| formula | symmetry | theory | remark | result |
|---|---|---|---|---|
| LiSrCuF6 | P312, no. 149 | GGA-PBEsol | doubtful | electron effective mass 4.14 m_e |
| NiPt2Te6 | R-3, no. 148 | GGA-PBEsol | - | formation energy -0.36 eV/atom |